Calculations on MnCu8 in I4/mmm with r2SCAN (remark: not the ground state) yield an enthalpy of formation of 0.00 eV per atom.

Calculations on RbBrCl2 in P63/mmc with r2SCAN yield an enthalpy of formation of -1.23 eV per atom. In the lab, RbBrCl2 (phase not stated) shows a formation enthalpy of -116.2 kcal/mol (298 K).

Calculations on Cd4N2BrI in R-3m with HSE06 yield an enthalpy of formation of 0.15 eV per atom.

With r2SCAN, we obtain for In4NP3 in R3m an enthalpy of formation of -0.17 eV per atom.